crystal & symmetry & functional & remark & conduction-band effective mass [mₑ] \\
\hline
tetragonal MgN$_4$SiY$_2$ & I$\bar{4}$2m & rMGGAC & - & 0.32 \\
monoclinic Cl$_6$Ge$_2$Sr & C2/m & rVV10 & - & 0.60 \\
KRb3Br3ClF4 & Amm2 & PBEsol & - & 1.10 \\
rhombohedral scandium(III) selenide & R$\bar{3}$m & LDA & - & 0.47 \\
Ca2ScTaO6 & P4/mmm & PBEsol & - & 0.57 \\
Rb2HOCl & P21/m & LDA & - & 0.39 \\
monoclinic Au$_2$K$_2$Te$_4$Th & C2/m & r2SCAN & - & 0.44 \\
trigonal CdPbSSe & P3m1 & r2SCAN & doubtful & 0.24 \\
rhombohedral BiMgO$_3$ & R$\bar{3}$ & r²SCAN+D4 & - & 0.68 \\
monoclinic Cs$_2$PbSSe$_3$Zn$_2$ & Cm & PBEsol+D3(BJ) & - & 0.48 \\
monoclinic Au$_2$Cu$_2$O$_4$PbSn & C2 & HSE06 & - & 0.40 \\
trigonal Cd$_5$Se$_2$Te$_4$Zn & P3m1 & PBEsol & doubtful: the gap is so narrow that the bands may be inverted & 0.05 \\